First-principles data

We ran r2SCAN+rVV10 on the band of the Si-O stretch of OH bonded to Si (mixed with the motion of the slab's own bonds; the higher in wavenumber of 2 such; 2 modes per cell) at the reacting site after the step O-HfCl3* + H2O → O-HfCl2(OH)* + HCl (earlier: HfCl4 binds at O-H and loses Cl as HCl) on α-cristobalite SiO2(101) surface with 4.9 single silanol groups per nm² (lateral cell size 1.6 nm²) (remark: such values missed their lab check in r2SCAN+rVV10; the product may have lower forms) and found that its harmonic frequency ω of the band's lowest-frequency mode is 981 1/cm and its highest harmonic normal-mode frequency within the band is 1001 1/cm.